Computed values

Q: What does r²SCAN give for a zinc atom occupying an aluminum lattice site (ZnAl) in tetragonal AlW6Ta (P4/mmm) (1 in 4)?
A: The density of states within about 0.4 eV of the Fermi level is 0.651 states/eV per atom.

Task: estimate the PBEsol result for a neutral Rh-on-Ga antisite in YRh4Ga2Al (R-3m) (32-atom cell).
Answer: density of states within about 0.4 eV of the Fermi level 0.374 states/eV per atom